Task: estimate the MACE-MPA-0 (machine-learned potential) result for tetragonal Sc5IrIn4 (space group P4/mmm) ((001)-plane biaxial strain: -1%).
Answer: E_strain 0.912 meV per atom and direction-averaged in-plane stress σ_ip (positive for tension) -0.708 GPa